First-principles data

CuAuBi2Te6 [Cm], +1.6% uniaxial strain along [001]
functional: HSE06 hybrid DFT
longest distance from Cu to its first shell of neighbours: 2.630 Å
mean transverse strain: -0.513 %

orthorhombic SrCuO₂, P = 5 GPa
functional: r2SCAN meta-GGA
longest distance from Cu to its first shell of neighbours: 1.946 Å
change in volume: -4.830 %